DFT results

Within r2SCAN, N on O's site in rhombohedral LaAlO3 (R-3c) (in its lowest form at each charge) (remark: rough, as the host's stress is far from linear; not checked against measurements) is found to have a pressure coefficient of the transition level's height above the valence band (+3/0) of -24 meV/GPa and a pressure coefficient of the transition level's depth below the conduction band (+3/0) of 18 meV/GPa.